Calculated properties

| formula | system | method | remark | decadic logarithm of the rate coefficient in s⁻¹ for reaction out of the adsorbed state at 250 °C |
|---|---|---|---|---|
| Mo(110) (clean surface) | reaction [CH2O]* + HfCl4 → Cl* + [CH2O]HfCl3* at a full inhibitor layer of trimethoxy(propyl)silane (bound by Si(nPr)(OMe)3 → SiC5H13O2* + CH2O* + ½ H2; 2.0 per nm²), 1.54 nm² supercell, gas pressure 10 Pa | transition-state theory on optB88-vdW//r2SCAN+rVV10 | not checked against measurements; with estimated vibrations | 3.6 |